Calculated properties

pyrochlore Nd<sub>2</sub>Pt<sub>2</sub>O<sub>7</sub> was studied in DFT (r2SCAN), where its effective mass of electrons equals 1.00 mₑ.
RbCdBr<sub>3</sub> [Pnma] was studied in r2SCAN+rVV10, where its effective mass of electrons equals 0.36 mₑ.
MgZnTe2 [Cm] was studied in r2SCAN+rVV10, where its effective mass of electrons equals 0.20 mₑ.
Ba<sub>2</sub>SnS<sub>3</sub>F<sub>2</sub> [Pnma] was studied in DFT (r2SCAN), where its effective mass of electrons equals 1.20 mₑ.
EuY<sub>2</sub>TaO<sub>7</sub> [Cmcm] was studied in DFT (r2SCAN), where its effective mass of electrons equals 25.00 mₑ.
KHgCoCl5 [C2/c] was studied in r2SCAN+U+rVV10, where its effective mass of electrons equals 0.87 mₑ.
Within r2SCAN+rVV10, C<sub>6</sub>H<sub>12</sub>N<sub>2</sub>O<sub>8</sub>S<sub>2</sub> [P-1] is found to have an effective mass of electrons of 6.40 mₑ.
Li<sub>2</sub>MoOF<sub>5</sub> [Cm] was studied in r2SCAN+U, where its effective mass of electrons equals 17.00 mₑ.